## Cs2ZrBr3I3 in R3m
GGA-PBEsol results
directional harmonic mean hole mass ⟨1/mh*⟩⁻¹: 0.682 m_e